{"formula": "monoclinic Ag2Sc2NpS6", "sg": "C2/m", "xc": "r2SCAN meta-GGA", "electrons per atom (filled shells, S 3p)": 4.7, "band centre from the valence band top (filled shells, S 3p) [eV]": -2.51}
{"formula": "monoclinic C6H4CuN2O10", "sg": "C2/c", "xc": "r2SCAN+rVV10", "shear modulus [GPa]": 13.7, "Young's modulus [GPa]": 35.1, "Poisson ratio": 0.29, "density [g/cm³]": 2.47, "hydrostatic bulk modulus [GPa]": 23.2, "universal anisotropy index": 3.1}
{"formula": "tetragonal La2Pt4GeSb3", "sg": "P-4m2", "xc": "r2SCAN meta-GGA", "states at the Fermi level per eV per atom of its element (Sb 5p)": 0.32}
{"formula": "tetragonal Hf4ON", "sg": "I41md", "xc": "r2SCAN meta-GGA", "absorption of a small sphere in water (400 to 700 nm) [μm²/μm³]": 16, "absorption of a small sphere in water (700 to 1350 nm) [μm²/μm³]": 8.0}
{"formula": "Ba2InGa3", "sg": "Cm", "xc": "r2SCAN meta-GGA", "resistivity times mean free path along worst axis [×10⁻¹⁶ Ω m²]": 82.9}
{"formula": "rhombohedral ZnGaF6", "sg": "R-3", "xc": "r2SCAN meta-GGA", "site moments (Zn) [μB]": 0.28}
{"formula": "rhombohedral HfNb(PO4)3", "sg": "R3c", "xc": "r2SCAN meta-GGA", "electrons per atom (filled shells, Hf 5d)": 1.7, "band centre from the valence band top (filled shells, Hf 5d) [eV]": -3.88, "electrons per atom (filled shells, Nb 4d)": 2.5, "band centre from the valence band top (filled shells, Nb 4d) [eV]": -4.50, "electrons per atom (filled shells, P 3p)": 1.0, "band centre from the valence band top (filled shells, P 3p) [eV]": -5.12}
{"formula": "triclinic LiMn(PO4)(OH)", "sg": "P-1", "xc": "HSE06 hybrid DFT", "sizes of the largest moments within atomic spheres (Mn) [μB]": 3.38}
{"formula": "CsZn2NpCl8", "sg": "R-3", "xc": "r2SCAN+rVV10", "formation energy [eV per atom]": -1.93}
{"formula": "monoclinic Sr2Ag3Au2", "sg": "C2/m", "xc": "r2SCAN meta-GGA", "unscreened plasma energy of free electrons [eV]": 4.80, "least unscreened plasma energy over polarisations [eV]": 3.68, "lowest plasmon [eV]": 7.39, "plasmonic quality −ε1/ε2 at 633 nm": 0.77, "sunlight absorbed by an opaque piece [%]": 35, "daylight through a 10 nm film [%]": 38}
{"formula": "tetragonal CaCeO2Te", "sg": "I4mm", "xc": "r2SCAN meta-GGA", "quadrupole coupling size (O) [MHz]": 0.928, "highest NQR line (O) [MHz]": 0.277, "field gradient Vzz (Te) [×10²¹ V/m²]": -6.13, "field gradient's asymmetry (Te)": 0.00}
{"formula": "monoclinic Cu2Sc2Ge4O13", "sg": "P21/m", "xc": "r2SCAN meta-GGA", "bulk over shear modulus": 1.99, "longitudinal sound speed [km/s]": 5.70, "transverse sound speed [km/s]": 3.13, "mean sound speed [km/s]": 3.49, "Debye temperature [K]": 447, "minimum lattice thermal conductivity [W/(m K)]": 1.2}
{"formula": "tetragonal Ba4InO", "sg": "I41/a", "xc": "r2SCAN meta-GGA", "log moment slope with log volume": 0.51, "hydrostatic bulk modulus [GPa]": 16.7}
{"formula": "monoclinic Mn5(SO3)2(SO4)(OH)4·2H2O", "sg": "P21/m", "xc": "HSE06 hybrid DFT", "sizes of the largest moments within atomic spheres (Mn) [μB]": 4.25}
{"formula": "trigonal La3N2Se", "sg": "P-3m1", "xc": "r2SCAN meta-GGA", "volume [Å³ per atom]": 21.5}
{"formula": "K3Ho2YSe6", "sg": "C2/m", "xc": "r2SCAN+rVV10", "electron density of states mass [m_e]": 1.4, "effective density of conduction states at 300 K [per cm³]": 4e+19, "distance to the next conduction band [eV]": 0.38, "hole mass [m_e]": 0.69, "hole density of states mass [m_e]": 1.4, "effective density of valence states at 300 K [per cm³]": 4e+19}